Relaxed structures from a DFT study of these cases:
- a 2-atom Mn cluster on α-cristobalite SiO2(101) with 4.9 F per nm²
- a single Mn adatom on α-cristobalite SiO2(101) with 4.9 F per nm²
- a 3-atom Mn cluster on α-cristobalite SiO2(101) with 4.9 F per nm²
- a 4-atom Mn cluster on α-cristobalite SiO2(101) with 4.9 F per nm²
- a 5-atom Mn cluster on α-cristobalite SiO2(101) with 4.9 F per nm²
- a 6-atom Mn cluster on α-cristobalite SiO2(101) with 4.9 F per nm²

They can include metastable forms and reference structures, such as a clean host or a free molecule. Learned potentials proposed many of the starting structures, and made any amorphous part.

A slab (F8H8MnO56Si32, net moment 5 μB), relaxed in r2SCAN+rVV10 with the first 40 atoms held:
105
Lattice="12.8567 0 0 -2.0524 12.6918 0 0 0 26.7" pbc="T T F"
H 7.08 2.814 2
H 3.353 5.987 2
H -0.375 9.16 2
H 8.755 12.333 2
H 1.73 0.184 2.474
H 10.859 3.357 2.474
H 7.132 6.53 2.474
H 3.405 9.703 2.474
O 5.86 1.102 3.332
O 2.133 4.275 3.332
O 11.262 7.448 3.332
O 7.535 10.621 3.332
Si 6.589 2.542 3.355
Si 2.862 5.715 3.355
Si -0.866 8.888 3.355
Si 8.264 12.061 3.355
Si 2.254 0.294 3.843
O 9.267 0.518 3.774
Si 11.383 3.467 3.843
O 5.539 3.691 3.774
Si 7.656 6.64 3.843
O 1.812 6.864 3.774
Si 3.929 9.813 3.843
O 10.941 10.037 3.774
O 0 2.816 3.898
O 9.129 5.989 3.898
O 5.402 9.162 3.898
O 1.675 12.335 3.898
Si 5.232 0.017 4.345
O 2.383 1.84 4.29
Si 1.505 3.19 4.345
O 11.512 5.013 4.29
Si 10.634 6.363 4.345
O 7.785 8.186 4.29
Si 6.907 9.536 4.345
O 4.058 11.359 4.29
O 7.806 2.578 4.414
O 4.078 5.75 4.414
O 0.351 8.923 4.414
O 9.48 12.096 4.414
Si 9.104 1.719 4.846
Si 5.377 4.892 4.846
Si 1.649 8.065 4.846
Si 10.778 11.237 4.846
O 10.408 2.674 4.867
O 6.681 5.848 4.867
O 2.953 9.02 4.867
O -0.774 12.193 4.867
O 5.262 0.649 5.832
O 1.536 3.823 5.832
O 10.666 6.997 5.832
O 6.938 10.168 5.832
O 8.902 1.127 6.333
O 5.178 4.298 6.332
O 1.449 7.469 6.332
O 10.578 10.643 6.332
Si 4.715 0.378 7.326
O 0.249 2.116 7.328
Si 0.987 3.553 7.325
O 9.38 5.284 7.317
Si 10.116 6.722 7.323
O 5.645 8.464 7.326
Si 6.389 9.898 7.324
O 1.917 11.637 7.33
O 3.675 1.539 7.737
O -0.058 4.711 7.735
O 9.07 7.879 7.735
O 5.343 11.055 7.733
Si 9.52 1.279 7.82
Si 5.794 4.46 7.82
Si 2.064 7.628 7.82
Si -1.663 10.798 7.82
O 10.992 0.621 7.879
O 7.264 3.799 7.884
O 3.534 6.966 7.884
O -0.193 10.137 7.884
O 9.664 2.833 8.236
O 5.94 6.014 8.231
O 2.212 9.183 8.229
O -1.515 12.353 8.231
Si 12.498 0.993 8.309
Si 8.772 4.169 8.309
Si 5.04 7.343 8.31
Si 1.313 10.513 8.311
O 5.934 0.419 8.381
O 2.204 3.598 8.382
O 11.333 6.767 8.382
O 7.606 9.938 8.382
O 8.547 0.496 8.835
Si 3.508 2.748 8.795
O 4.807 3.694 8.834
Si -0.221 5.917 8.797
O 1.083 6.857 8.837
Si 8.909 9.086 8.796
O 10.213 10.027 8.836
Si 5.183 12.259 8.799
F 12.529 1.551 9.778
F 8.82 4.75 9.77
F 5.071 7.901 9.78
F 1.346 11.068 9.782
F 3.295 2.163 10.234
F -0.433 5.328 10.233
F 8.696 8.499 10.233
F 4.969 11.657 10.23
Mn 6.869 2.374 11.909

A slab (F8H8MnO56Si32, net moment 5 μB), relaxed in r2SCAN+rVV10 with the first 40 atoms held:
105
Lattice="12.8567 0 0 -2.0524 12.6918 0 0 0 26.7" pbc="T T F"
H 7.08 2.814 2
H 3.353 5.987 2
H -0.375 9.16 2
H 8.755 12.333 2
H 1.73 0.184 2.474
H 10.859 3.357 2.474
H 7.132 6.53 2.474
H 3.405 9.703 2.474
O 5.86 1.102 3.332
O 2.133 4.275 3.332
O 11.262 7.448 3.332
O 7.535 10.621 3.332
Si 6.589 2.542 3.355
Si 2.862 5.715 3.355
Si -0.866 8.888 3.355
Si 8.264 12.061 3.355
Si 2.254 0.294 3.843
O 9.267 0.518 3.774
Si 11.383 3.467 3.843
O 5.539 3.691 3.774
Si 7.656 6.64 3.843
O 1.812 6.864 3.774
Si 3.929 9.813 3.843
O 10.941 10.037 3.774
O 0 2.816 3.898
O 9.129 5.989 3.898
O 5.402 9.162 3.898
O 1.675 12.335 3.898
Si 5.232 0.017 4.345
O 2.383 1.84 4.29
Si 1.505 3.19 4.345
O 11.512 5.013 4.29
Si 10.634 6.363 4.345
O 7.785 8.186 4.29
Si 6.907 9.536 4.345
O 4.058 11.359 4.29
O 7.806 2.578 4.414
O 4.078 5.75 4.414
O 0.351 8.923 4.414
O 9.48 12.096 4.414
Si 9.105 1.719 4.846
Si 5.376 4.891 4.846
Si 1.649 8.064 4.846
Si 10.778 11.237 4.846
O 10.408 2.675 4.868
O 6.681 5.847 4.868
O 2.953 9.02 4.867
O -0.774 12.193 4.867
O 5.262 0.649 5.833
O 1.537 3.825 5.832
O 10.666 6.998 5.832
O 6.939 10.168 5.833
O 8.907 1.123 6.331
O 5.175 4.296 6.332
O 1.447 7.469 6.332
O 10.576 10.642 6.332
Si 4.713 0.376 7.325
O 0.25 2.115 7.323
Si 0.99 3.551 7.324
O 9.378 5.289 7.323
Si 10.118 6.725 7.324
O 5.654 8.455 7.325
Si 6.389 9.894 7.324
O 1.92 11.632 7.326
O 3.668 1.533 7.737
O -0.058 4.705 7.738
O 9.072 7.881 7.738
O 5.339 11.047 7.736
Si 9.523 1.28 7.819
Si 5.792 4.451 7.82
Si 2.067 7.624 7.819
Si -1.661 10.797 7.818
O 10.995 0.623 7.891
O 7.263 3.79 7.88
O 3.537 6.962 7.88
O -0.192 10.133 7.88
O 9.668 2.837 8.227
O 5.941 6.005 8.234
O 2.213 9.179 8.231
O -1.511 12.352 8.229
Si 12.505 0.994 8.31
Si 8.769 4.168 8.306
Si 5.043 7.336 8.308
Si 1.314 10.509 8.308
O 5.93 0.421 8.383
O 2.207 3.596 8.383
O 11.336 6.768 8.382
O 7.607 9.941 8.382
O 8.539 0.502 8.827
Si 3.508 2.742 8.798
O 4.815 3.678 8.839
Si -0.219 5.914 8.797
O 1.087 6.852 8.837
Si 8.91 9.09 8.797
O 10.215 10.029 8.838
Si 5.18 12.258 8.794
F 12.553 1.556 9.779
F 8.8 4.735 9.773
F 5.073 7.896 9.777
F 1.343 11.068 9.778
F 3.292 2.155 10.235
F -0.436 5.326 10.233
F 8.696 8.503 10.234
F 4.972 11.676 10.234
Mn 9.664 1.878 12.308

A slab (F8H8MnO56Si32, net moment 5 μB), relaxed in r2SCAN+rVV10 with the first 40 atoms held:
105
Lattice="12.8567 0 0 -2.0524 12.6918 0 0 0 26.7" pbc="T T F"
H 7.08 2.814 2
H 3.353 5.987 2
H -0.375 9.16 2
H 8.755 12.333 2
H 1.73 0.184 2.474
H 10.859 3.357 2.474
H 7.132 6.53 2.474
H 3.405 9.703 2.474
O 5.86 1.102 3.332
O 2.133 4.275 3.332
O 11.262 7.448 3.332
O 7.535 10.621 3.332
Si 6.589 2.542 3.355
Si 2.862 5.715 3.355
Si -0.866 8.888 3.355
Si 8.264 12.061 3.355
Si 2.254 0.294 3.843
O 9.267 0.518 3.774
Si 11.383 3.467 3.843
O 5.539 3.691 3.774
Si 7.656 6.64 3.843
O 1.812 6.864 3.774
Si 3.929 9.813 3.843
O 10.941 10.037 3.774
O 0 2.816 3.898
O 9.129 5.989 3.898
O 5.402 9.162 3.898
O 1.675 12.335 3.898
Si 5.232 0.017 4.345
O 2.383 1.84 4.29
Si 1.505 3.19 4.345
O 11.512 5.013 4.29
Si 10.634 6.363 4.345
O 7.785 8.186 4.29
Si 6.907 9.536 4.345
O 4.058 11.359 4.29
O 7.806 2.578 4.414
O 4.078 5.75 4.414
O 0.351 8.923 4.414
O 9.48 12.096 4.414
Si 9.104 1.719 4.846
Si 5.376 4.892 4.846
Si 1.649 8.065 4.845
Si 10.778 11.238 4.845
O 10.408 2.673 4.866
O 6.68 5.847 4.866
O 2.953 9.02 4.866
O -0.774 12.193 4.866
O 5.261 0.647 5.833
O 1.536 3.821 5.833
O 10.666 6.995 5.832
O 6.939 10.167 5.832
O 8.901 1.127 6.332
O 5.178 4.299 6.332
O 1.448 7.47 6.331
O 10.577 10.643 6.331
Si 4.713 0.377 7.325
O 0.246 2.113 7.324
Si 0.985 3.549 7.324
O 9.377 5.28 7.314
Si 10.114 6.719 7.322
O 5.642 8.46 7.321
Si 6.385 9.895 7.322
O 1.915 11.635 7.326
O 3.671 1.536 7.737
O -0.06 4.707 7.733
O 9.067 7.875 7.734
O 5.34 11.051 7.731
Si 9.517 1.278 7.821
Si 5.791 4.456 7.821
Si 2.061 7.625 7.82
Si -1.667 10.796 7.82
O 10.989 0.621 7.881
O 7.261 3.797 7.888
O 3.531 6.964 7.886
O -0.196 10.136 7.886
O 9.659 2.831 8.241
O 5.936 6.011 8.233
O 2.207 9.18 8.232
O -1.52 12.35 8.234
Si 12.495 0.993 8.308
Si 8.77 4.168 8.309
Si 5.038 7.341 8.308
Si 1.311 10.512 8.309
O 5.931 0.415 8.382
O 2.2 3.591 8.384
O 11.329 6.762 8.382
O 7.602 9.933 8.382
O 8.542 0.494 8.834
Si 3.505 2.743 8.797
O 4.803 3.69 8.835
Si -0.224 5.912 8.795
O 1.078 6.855 8.835
Si 8.904 9.082 8.794
O 10.207 10.024 8.833
Si 5.18 12.255 8.797
F 12.526 1.551 9.777
F 8.817 4.75 9.769
F 5.07 7.902 9.776
F 1.343 11.069 9.779
F 3.293 2.158 10.236
F -0.434 5.324 10.232
F 8.694 8.495 10.232
F 4.969 11.655 10.229
Mn 6.84 2.429 11.928

A slab (F8H8MnO56Si32, net moment 5 μB), relaxed in r2SCAN+rVV10 with the first 40 atoms held:
105
Lattice="12.8567 0 0 -2.0524 12.6918 0 0 0 26.7" pbc="T T F"
H 7.08 2.814 2
H 3.353 5.987 2
H -0.375 9.16 2
H 8.755 12.333 2
H 1.73 0.184 2.474
H 10.859 3.357 2.474
H 7.132 6.53 2.474
H 3.405 9.703 2.474
O 5.86 1.102 3.332
O 2.133 4.275 3.332
O 11.262 7.448 3.332
O 7.535 10.621 3.332
Si 6.589 2.542 3.355
Si 2.862 5.715 3.355
Si -0.866 8.888 3.355
Si 8.264 12.061 3.355
Si 2.254 0.294 3.843
O 9.267 0.518 3.774
Si 11.383 3.467 3.843
O 5.539 3.691 3.774
Si 7.656 6.64 3.843
O 1.812 6.864 3.774
Si 3.929 9.813 3.843
O 10.941 10.037 3.774
O 0 2.816 3.898
O 9.129 5.989 3.898
O 5.402 9.162 3.898
O 1.675 12.335 3.898
Si 5.232 0.017 4.345
O 2.383 1.84 4.29
Si 1.505 3.19 4.345
O 11.512 5.013 4.29
Si 10.634 6.363 4.345
O 7.785 8.186 4.29
Si 6.907 9.536 4.345
O 4.058 11.359 4.29
O 7.806 2.578 4.414
O 4.078 5.75 4.414
O 0.351 8.923 4.414
O 9.48 12.096 4.414
Si 9.104 1.719 4.846
Si 5.376 4.891 4.846
Si 1.649 8.064 4.846
Si 10.778 11.237 4.846
O 10.408 2.674 4.866
O 6.68 5.847 4.866
O 2.953 9.02 4.866
O -0.774 12.192 4.866
O 5.262 0.647 5.833
O 1.537 3.823 5.832
O 10.665 6.996 5.832
O 6.936 10.167 5.833
O 8.909 1.123 6.331
O 5.174 4.298 6.332
O 1.447 7.47 6.331
O 10.576 10.642 6.331
Si 4.711 0.374 7.324
O 0.248 2.112 7.32
Si 0.987 3.549 7.323
O 9.373 5.288 7.32
Si 10.114 6.723 7.323
O 5.649 8.456 7.323
Si 6.386 9.893 7.324
O 1.917 11.631 7.324
O 3.666 1.532 7.735
O -0.06 4.705 7.735
O 9.07 7.881 7.735
O 5.337 11.046 7.736
Si 9.52 1.28 7.821
Si 5.789 4.45 7.82
Si 2.062 7.623 7.819
Si -1.665 10.797 7.819
O 10.992 0.622 7.893
O 7.261 3.791 7.882
O 3.533 6.963 7.882
O -0.195 10.133 7.882
O 9.663 2.836 8.229
O 5.935 6.004 8.235
O 2.208 9.178 8.233
O -1.515 12.351 8.23
Si 12.502 0.994 8.308
Si 8.767 4.168 8.306
Si 5.04 7.338 8.308
Si 1.312 10.51 8.308
O 5.927 0.415 8.383
O 2.203 3.592 8.381
O 11.332 6.764 8.381
O 7.604 9.938 8.382
O 8.535 0.502 8.827
Si 3.505 2.739 8.797
O 4.809 3.678 8.836
Si -0.223 5.911 8.796
O 1.081 6.851 8.836
Si 8.906 9.087 8.797
O 10.21 10.028 8.836
Si 5.178 12.256 8.796
F 12.552 1.556 9.776
F 8.799 4.736 9.772
F 5.07 7.899 9.776
F 1.342 11.069 9.776
F 3.292 2.152 10.233
F -0.436 5.324 10.233
F 8.695 8.501 10.234
F 4.97 11.672 10.235
Mn 9.657 1.879 12.221

A slab (F8H8MnO56Si32, net moment 5 μB), relaxed in PBEsol with the first 40 atoms held:
105
Lattice="12.8567 0 0 -2.0524 12.6918 0 0 0 26.7" pbc="T T F"
H 7.08 2.814 2
H 3.353 5.987 2
H -0.375 9.16 2
H 8.755 12.333 2
H 1.73 0.184 2.474
H 10.859 3.357 2.474
H 7.132 6.53 2.474
H 3.405 9.703 2.474
O 5.86 1.102 3.332
O 2.133 4.275 3.332
O 11.262 7.448 3.332
O 7.535 10.621 3.332
Si 6.589 2.542 3.355
Si 2.862 5.715 3.355
Si -0.866 8.888 3.355
Si 8.264 12.061 3.355
Si 2.254 0.294 3.843
O 9.267 0.518 3.774
Si 11.383 3.467 3.843
O 5.539 3.691 3.774
Si 7.656 6.64 3.843
O 1.812 6.864 3.774
Si 3.929 9.813 3.843
O 10.941 10.037 3.774
O 0 2.816 3.898
O 9.129 5.989 3.898
O 5.402 9.162 3.898
O 1.675 12.335 3.898
Si 5.232 0.017 4.345
O 2.383 1.84 4.29
Si 1.505 3.19 4.345
O 11.512 5.013 4.29
Si 10.634 6.363 4.345
O 7.785 8.186 4.29
Si 6.907 9.536 4.345
O 4.058 11.359 4.29
O 7.806 2.578 4.414
O 4.078 5.75 4.414
O 0.351 8.923 4.414
O 9.48 12.096 4.414
Si 9.106 1.718 4.859
O 10.414 2.675 4.883
Si 5.379 4.891 4.859
O 6.686 5.849 4.882
Si 1.652 8.064 4.858
O 2.959 9.021 4.883
Si 10.781 11.237 4.858
O -0.768 12.194 4.883
O 5.26 0.641 5.845
O 1.535 3.814 5.845
O 10.665 6.989 5.844
O 6.938 10.16 5.845
O 8.903 1.133 6.356
O 5.18 4.304 6.356
O 1.45 7.475 6.354
O 10.579 10.648 6.354
Si 0.991 3.558 7.349
Si 10.119 6.728 7.347
Si 6.391 9.904 7.348
Si 4.718 0.386 7.351
O 0.244 2.122 7.376
O 9.375 5.29 7.366
O 5.64 8.469 7.373
O 1.913 11.644 7.378
O 5.342 11.07 7.748
O 3.673 1.556 7.755
O -0.058 4.726 7.75
O 9.069 7.894 7.751
O 10.994 0.61 7.916
Si 9.523 1.286 7.852
O 7.266 3.787 7.923
Si 5.797 4.465 7.852
O 3.536 6.954 7.921
Si 2.067 7.634 7.85
O -0.191 10.126 7.921
Si -1.66 10.805 7.85
O 9.681 2.84 8.283
O 5.958 6.02 8.276
O 2.229 9.189 8.274
O -1.498 12.36 8.276
O 5.939 0.444 8.414
Si 12.497 0.996 8.364
O 2.208 3.62 8.415
Si 8.772 4.171 8.365
O 11.337 6.791 8.413
Si 5.04 7.345 8.364
O 7.61 9.962 8.413
Si 1.313 10.515 8.365
Si 3.51 2.755 8.832
Si -0.219 5.924 8.83
Si 8.909 9.094 8.829
Si 5.185 12.267 8.831
O 8.551 0.51 8.883
O 4.812 3.706 8.884
O 1.087 6.871 8.884
O 10.216 10.04 8.882
F 12.517 1.537 9.848
F 8.808 4.736 9.841
F 5.061 7.888 9.847
F 1.334 11.055 9.85
F 3.289 2.165 10.276
F -0.437 5.332 10.273
F 8.691 8.503 10.272
F 4.965 11.663 10.27
Mn 6.833 2.426 11.984

A slab (F8H8MnO56Si32, net moment 5 μB), relaxed in rev-vdW-DF2 with the first 40 atoms held:
105
Lattice="12.8567 0 0 -2.0524 12.6918 0 0 0 26.7" pbc="T T F"
H 7.08 2.814 2
H 3.353 5.987 2
H -0.375 9.16 2
H 8.755 12.333 2
H 1.73 0.184 2.474
H 10.859 3.357 2.474
H 7.132 6.53 2.474
H 3.405 9.703 2.474
O 5.86 1.102 3.332
O 2.133 4.275 3.332
O 11.262 7.448 3.332
O 7.535 10.621 3.332
Si 6.589 2.542 3.355
Si 2.862 5.715 3.355
Si -0.866 8.888 3.355
Si 8.264 12.061 3.355
Si 2.254 0.294 3.843
O 9.267 0.518 3.774
Si 11.383 3.467 3.843
O 5.539 3.691 3.774
Si 7.656 6.64 3.843
O 1.812 6.864 3.774
Si 3.929 9.813 3.843
O 10.941 10.037 3.774
O 0 2.816 3.898
O 9.129 5.989 3.898
O 5.402 9.162 3.898
O 1.675 12.335 3.898
Si 5.232 0.017 4.345
O 2.383 1.84 4.29
Si 1.505 3.19 4.345
O 11.512 5.013 4.29
Si 10.634 6.363 4.345
O 7.785 8.186 4.29
Si 6.907 9.536 4.345
O 4.058 11.359 4.29
O 7.806 2.578 4.414
O 4.078 5.75 4.414
O 0.351 8.923 4.414
O 9.48 12.096 4.414
Si 9.105 1.715 4.865
O 10.416 2.674 4.893
Si 5.378 4.888 4.865
O 6.688 5.848 4.892
Si 1.65 8.061 4.864
O 2.961 9.021 4.892
Si 10.779 11.234 4.864
O -0.766 12.193 4.892
O 5.261 0.654 5.844
O 1.536 3.827 5.844
O 10.666 7.002 5.843
O 6.939 10.173 5.844
O 8.892 1.115 6.358
O 5.168 4.286 6.358
O 1.438 7.458 6.357
O 10.568 10.63 6.357
Si 4.699 0.383 7.343
O 0.236 2.106 7.342
Si 0.971 3.555 7.341
O 9.367 5.274 7.332
Si 10.1 6.725 7.339
O 5.632 8.453 7.339
Si 6.371 9.901 7.34
O 1.904 11.628 7.344
O 3.639 1.544 7.748
O -0.092 4.714 7.744
O 9.035 7.882 7.744
O 5.308 11.059 7.741
O 10.991 0.581 7.914
Si 9.519 1.263 7.856
O 7.263 3.757 7.921
Si 5.793 4.441 7.856
O 3.533 6.924 7.919
Si 2.063 7.61 7.854
O -0.194 10.096 7.919
Si -1.665 10.781 7.854
Si 12.5 0.982 8.347
O 9.688 2.823 8.279
Si 8.775 4.157 8.348
O 5.965 6.003 8.271
Si 5.043 7.33 8.347
O 2.236 9.172 8.27
Si 1.316 10.501 8.348
O -1.491 12.343 8.272
O 5.912 0.439 8.421
O 2.181 3.615 8.423
O 11.31 6.786 8.421
O 7.582 9.957 8.421
Si 3.484 2.743 8.835
Si -0.245 5.912 8.833
Si 8.883 9.082 8.832
Si 5.159 12.255 8.835
O 8.536 0.491 8.886
O 4.797 3.687 8.887
O 1.072 6.852 8.886
O 10.201 10.02 8.885
F 12.527 1.549 9.827
F 8.819 4.748 9.819
F 5.071 7.9 9.826
F 1.345 11.067 9.828
F 3.262 2.139 10.279
F -0.465 5.306 10.275
F 8.663 8.477 10.275
F 4.938 11.637 10.273
Mn 6.825 2.419 11.975

A slab (F8H8Mn2O56Si32), relaxed in r2SCAN+rVV10 with the first 40 atoms held:
106
Lattice="12.8567 0 0 -2.0524 12.6918 0 0 0 26.7" pbc="T T F"
H 7.08 2.814 2
H 3.353 5.987 2
H -0.375 9.16 2
H 8.755 12.333 2
H 1.73 0.184 2.474
H 10.859 3.357 2.474
H 7.132 6.53 2.474
H 3.405 9.703 2.474
O 5.86 1.102 3.332
O 2.133 4.275 3.332
O 11.262 7.448 3.332
O 7.535 10.621 3.332
Si 6.589 2.542 3.355
Si 2.862 5.715 3.355
Si -0.866 8.888 3.355
Si 8.264 12.061 3.355
Si 2.254 0.294 3.843
O 9.267 0.518 3.774
Si 11.383 3.467 3.843
O 5.539 3.691 3.774
Si 7.656 6.64 3.843
O 1.812 6.864 3.774
Si 3.929 9.813 3.843
O 10.941 10.037 3.774
O 0 2.816 3.898
O 9.129 5.989 3.898
O 5.402 9.162 3.898
O 1.675 12.335 3.898
Si 5.232 0.017 4.345
O 2.383 1.84 4.29
Si 1.505 3.19 4.345
O 11.512 5.013 4.29
Si 10.634 6.363 4.345
O 7.785 8.186 4.29
Si 6.907 9.536 4.345
O 4.058 11.359 4.29
O 7.806 2.578 4.414
O 4.078 5.75 4.414
O 0.351 8.923 4.414
O 9.48 12.096 4.414
Si 9.101 1.717 4.845
Si 5.377 4.893 4.846
Si 1.648 8.063 4.847
Si 10.775 11.238 4.844
O 10.407 2.672 4.867
O 6.682 5.847 4.867
O 2.954 9.018 4.868
O -0.775 12.191 4.868
O 5.265 0.625 5.843
O 1.539 3.825 5.832
O 10.671 7.006 5.829
O 6.983 10.164 5.828
O 8.884 1.123 6.327
O 5.18 4.323 6.343
O 1.446 7.453 6.327
O 10.541 10.654 6.329
O 0.253 2.11 7.318
Si 0.986 3.55 7.321
O 9.363 5.314 7.315
Si 10.118 6.74 7.318
Si 6.411 9.967 7.32
Si 4.767 0.405 7.367
O 5.635 8.543 7.354
O 1.932 11.683 7.437
O 3.726 1.594 7.728
O -0.08 4.691 7.728
O 9.075 7.898 7.732
O 5.444 11.184 7.674
Si 9.505 1.294 7.804
Si 5.788 4.509 7.831
Si 2.043 7.624 7.82
O -0.188 10.158 7.789
Si -1.658 10.804 7.798
O 10.98 0.627 7.865
O 7.253 3.837 7.916
O 3.534 7.003 7.896
O 9.673 2.859 8.19
O 5.942 6.072 8.226
O 2.141 9.166 8.249
O -1.526 12.355 8.233
Si 12.488 0.994 8.293
Si 8.775 4.187 8.299
Si 5.036 7.4 8.306
Si 1.29 10.524 8.344
O 5.993 0.494 8.408
O 2.194 3.603 8.389
O 11.333 6.769 8.38
O 7.623 9.967 8.403
Si 3.523 2.782 8.794
Si -0.232 5.897 8.79
O 1.087 6.814 8.835
Si 8.925 9.103 8.794
O 10.238 10.029 8.84
O 8.558 0.558 8.886
O 4.793 3.77 8.86
Si 5.077 12.137 8.971
F 3.72 10.861 9.522
F 12.492 1.551 9.768
F 8.847 4.724 9.779
F 5.066 7.952 9.793
F 1.103 10.999 9.835
F 3.323 2.186 10.233
F -0.456 5.311 10.228
F 8.705 8.521 10.236
Mn 6.756 12.509 10.861
Mn 4.836 10.813 11.203

A slab (F8H8Mn2O56Si32, net moment 10 μB), relaxed in r2SCAN+rVV10 with the first 40 atoms held:
106
Lattice="12.8567 0 0 -2.0524 12.6918 0 0 0 26.7" pbc="T T F"
H 7.08 2.814 2
H 3.353 5.987 2
H -0.375 9.16 2
H 8.755 12.333 2
H 1.73 0.184 2.474
H 10.859 3.357 2.474
H 7.132 6.53 2.474
H 3.405 9.703 2.474
O 5.86 1.102 3.332
O 2.133 4.275 3.332
O 11.262 7.448 3.332
O 7.535 10.621 3.332
Si 6.589 2.542 3.355
Si 2.862 5.715 3.355
Si -0.866 8.888 3.355
Si 8.264 12.061 3.355
Si 2.254 0.294 3.843
O 9.267 0.518 3.774
Si 11.383 3.467 3.843
O 5.539 3.691 3.774
Si 7.656 6.64 3.843
O 1.812 6.864 3.774
Si 3.929 9.813 3.843
O 10.941 10.037 3.774
O 0 2.816 3.898
O 9.129 5.989 3.898
O 5.402 9.162 3.898
O 1.675 12.335 3.898
Si 5.232 0.017 4.345
O 2.383 1.84 4.29
Si 1.505 3.19 4.345
O 11.512 5.013 4.29
Si 10.634 6.363 4.345
O 7.785 8.186 4.29
Si 6.907 9.536 4.345
O 4.058 11.359 4.29
O 7.806 2.578 4.414
O 4.078 5.75 4.414
O 0.351 8.923 4.414
O 9.48 12.096 4.414
Si 5.377 4.89 4.848
Si 1.649 8.064 4.846
Si 10.778 11.238 4.845
Si 9.103 1.721 4.851
O 10.413 2.667 4.864
O 6.676 5.853 4.865
O 2.953 9.02 4.868
O -0.773 12.191 4.869
O 5.257 0.642 5.836
O 1.529 3.816 5.837
O 10.693 7.016 5.82
O 6.937 10.155 5.841
O 8.897 1.135 6.338
O 5.175 4.296 6.333
O 1.448 7.47 6.334
O 10.57 10.646 6.333
O 9.367 5.252 7.232
Si 4.7 0.387 7.327
Si 0.984 3.55 7.331
Si 10.088 6.685 7.277
O 5.582 8.479 7.322
Si 6.361 9.895 7.324
O 1.89 11.65 7.339
O 0.253 2.11 7.353
O 3.664 1.556 7.731
O -0.067 4.708 7.738
O 9.037 7.852 7.68
O 5.348 11.078 7.733
Si 9.501 1.334 7.829
Si 5.82 4.45 7.813
Si 2.038 7.633 7.83
Si -1.689 10.795 7.827
O 10.965 0.638 7.896
O 7.283 3.8 7.884
O 3.5 6.959 7.938
O -0.216 10.141 7.908
O 5.932 6.021 8.21
O 2.19 9.189 8.236
Si 12.469 0.998 8.326
O 9.665 2.871 8.256
Si 5.02 7.336 8.307
Si 1.293 10.522 8.319
O -1.56 12.342 8.265
O 5.91 0.422 8.393
O 2.203 3.615 8.387
Si 8.782 4.254 8.43
O 11.273 6.749 8.385
O 7.566 9.888 8.405
O 8.52 0.546 8.845
Si 3.513 2.767 8.791
O 4.816 3.704 8.837
Si -0.26 5.92 8.782
O 1.029 6.88 8.839
Si 8.889 9.043 8.751
O 10.182 9.993 8.825
Si 5.178 12.284 8.795
F 12.505 1.556 9.799
F 5.099 7.885 9.786
F 1.333 11.07 9.794
F 3.301 2.178 10.231
F -0.495 5.344 10.229
F 8.71 8.375 10.177
F 4.975 11.684 10.232
Mn 8.817 5.374 10.655
Mn 6.715 5.989 12.291
F 8.752 6.141 12.408

A slab (F8H8Mn2O56Si32), relaxed in PBEsol with the first 40 atoms held:
106
Lattice="12.8567 0 0 -2.0524 12.6918 0 0 0 26.7" pbc="T T F"
H 7.08 2.814 2
H 3.353 5.987 2
H -0.375 9.16 2
H 8.755 12.333 2
H 1.73 0.184 2.474
H 10.859 3.357 2.474
H 7.132 6.53 2.474
H 3.405 9.703 2.474
O 5.86 1.102 3.332
O 2.133 4.275 3.332
O 11.262 7.448 3.332
O 7.535 10.621 3.332
Si 6.589 2.542 3.355
Si 2.862 5.715 3.355
Si -0.866 8.888 3.355
Si 8.264 12.061 3.355
Si 2.254 0.294 3.843
O 9.267 0.518 3.774
Si 11.383 3.467 3.843
O 5.539 3.691 3.774
Si 7.656 6.64 3.843
O 1.812 6.864 3.774
Si 3.929 9.813 3.843
O 10.941 10.037 3.774
O 0 2.816 3.898
O 9.129 5.989 3.898
O 5.402 9.162 3.898
O 1.675 12.335 3.898
Si 5.232 0.017 4.345
O 2.383 1.84 4.29
Si 1.505 3.19 4.345
O 11.512 5.013 4.29
Si 10.634 6.363 4.345
O 7.785 8.186 4.29
Si 6.907 9.536 4.345
O 4.058 11.359 4.29
O 7.806 2.578 4.414
O 4.078 5.75 4.414
O 0.351 8.923 4.414
O 9.48 12.096 4.414
Si 9.103 1.715 4.862
O 10.413 2.673 4.882
Si 5.38 4.893 4.858
O 6.688 5.849 4.883
Si 1.652 8.063 4.859
O 2.96 9.019 4.883
Si 10.778 11.238 4.855
O -0.769 12.192 4.883
O 1.532 3.813 5.847
O 10.669 6.995 5.842
O 6.993 10.16 5.836
O 5.259 0.616 5.856
O 10.541 10.659 6.349
O 8.879 1.133 6.356
O 5.177 4.342 6.37
O 1.454 7.465 6.354
Si 0.982 3.546 7.347
O 9.362 5.296 7.348
Si 10.114 6.729 7.338
O 5.6 8.533 7.339
Si 6.388 9.962 7.32
Si 4.759 0.394 7.387
O 0.24 2.107 7.367
O 1.897 11.679 7.454
O 5.408 11.184 7.649
O 3.723 1.599 7.746
O -0.084 4.7 7.75
O 9.058 7.888 7.745
Si -1.681 10.807 7.837
O 10.966 0.612 7.899
Si 9.485 1.284 7.852
Si 5.779 4.52 7.868
Si 2.03 7.641 7.863
O -0.213 10.139 7.859
O 7.243 3.837 7.962
O 3.518 7 7.975
O 9.665 2.85 8.262
O 5.941 6.084 8.292
Si 5.029 7.414 8.34
O 2.145 9.184 8.307
O -1.532 12.356 8.292
Si 12.468 0.994 8.35
O 2.192 3.612 8.421
Si 8.768 4.184 8.357
O 11.322 6.777 8.416
O 7.576 9.936 8.436
Si 1.267 10.535 8.397
O 5.971 0.464 8.45
Si 3.519 2.779 8.828
Si -0.241 5.899 8.826
Si 8.897 9.087 8.82
O 8.535 0.542 8.937
O 4.787 3.78 8.906
O 1.072 6.833 8.884
O 10.199 10.035 8.875
Si 5.039 12.069 9.011
F 3.791 10.869 9.62
F 12.465 1.545 9.835
F 8.835 4.734 9.84
F 5.1 8.023 9.826
F 1.113 11.029 9.89
F 3.313 2.184 10.275
F -0.465 5.309 10.271
F 8.682 8.496 10.27
Mn 5.371 10.493 10.926
Mn 6.382 12.684 10.927
